Simulation summary

crystal & space group & functional & result & expt. \\
\hline
Na3La3Mo20S46 & P1 & r²SCAN+rVV10 & ρ 4.63 g/cm³; energy relative to the most stable decomposition products 35 meV per atom; E$_{coh}$ 5.00 eV atom⁻¹ & - \\
tetragonal lithium chromium fluoride (Li$_{3}$CrF$_{6}$) & P-4n2, no. 118 & r²SCAN+U & ρ 3.16 g/cm³ & - \\
BaMg2Ga2N4 & Cm & r²SCAN & ρ 5.27 g/cm³; energy relative to the most stable decomposition products -21 meV per atom; E$_{coh}$ 4.16 eV atom⁻¹ & - \\
orthorhombic Br1 Cl1 & Cmcm, no. 63 & optB86b-vdW & ρ 3.37 g/cm³; energy relative to the most stable decomposition products -42 meV per atom & - \\
NiAs-type BeTe & P6$_{3}$/mmc, no. 194 & r²SCAN & ρ 5.84 g/cm³; energy relative to the most stable decomposition products 568 meV per atom; E$_{coh}$ 2.93 eV atom⁻¹; D(E$_{F}$) 0.11 per eV per atom & BeTe (F-43m): cohesive energy = 661 kJ/mol (heats of formation); BeTe (zincblende, F-43m): density = 5.09 g/cm³ (calculated density) \\
Y2URu2 & Pbam & r²SCAN & ρ 9.02 g/cm³; energy relative to the most stable decomposition products 77 meV per atom; E$_{coh}$ 5.66 eV atom⁻¹; D(E$_{F}$) 1.05 per eV per atom & - \\
orthorhombic manganese boride (MnB$_{4}$) & Pnnm, no. 58 & r²SCAN & ρ 4.53 g/cm³; energy relative to the most stable decomposition products -34 meV per atom; E$_{coh}$ 5.83 eV atom⁻¹; D(E$_{F}$) 0.05 per eV per atom & MnB4 (C2/m): density = 4.45 g/cm³ (X-ray density) \\
trirutile MnSb$_{2}$O$_{6}$ & - & PBE+U & ρ 5.95 g/cm³; D(E$_{F}$) 0.02 per eV per atom & - \\